Li4AgCl5 (space group #166) was studied in GGA-PBEsol, where its directional harmonic mean hole mass ⟨1/m_h*⟩⁻¹ equals 2.551 m0, its isotropic shear modulus μ (Hill approximation) equals 16.34 GPa, its VRH-averaged elastic modulus E equals 42.74 GPa, its stiffness matrix element C11 equals 58.73 GPa and its stiffness matrix element C12 equals 22.65 GPa.